DFT (r2SCAN) run on amorphous InGaZnO4 quenched at 270 K/ps, In atom (with a share of the trapped electrons; neighbours O at 2.10, 2.19, 2.19 and 2.20 Å; nearest metal In at 2.80 Å; 3.04 Å from the defect) at interstitial H (charge -1; as a hydroxyl; nearest metals Zn at 2.5 Å, In at 2.7 Å, Ga at 2.9 Å, In at 3.0 Å and In at 3.0 Å) (remark: such values missed their lab check, which had only other elements; a learned potential made the glass; it may ionize in a larger cell; metals trap two of the electrons, and in HSE06 such forms are almost never as stable as charge +1) finished: C_Q(¹¹⁵In) = 257 MHz, EFG tensor asymmetry = 0.69